First-principles data

* Lu$_2$ZnO$_4$ (space group Imm2): r2SCAN meta-GGA volume 12.4 A^3/atom